Calculated properties

scandium trialuminide (Pm-3m), L12, balanced biaxial stretching of the (111) plane (equal strains), normal direction free to relax | DFT (r2SCAN) | distance between the Al-Al neighbours that the load stretches most (at 0% biaxial strain) 2.887 Å | distance between the Al-Al neighbours that the load stretches most (at 0.8% biaxial strain) 2.910 Å | distance between the Al-Al neighbours that the load stretches most (at 2% biaxial strain) 2.945 Å | distance between the Al-Al neighbours that the load stretches most (at 4% biaxial strain) 3.002 Å | distance between the Al-Al neighbours that the load stretches most (at 6% biaxial strain) 3.060 Å | distance between the Al-Al neighbours that the load stretches most (at 8% biaxial strain) 3.118 Å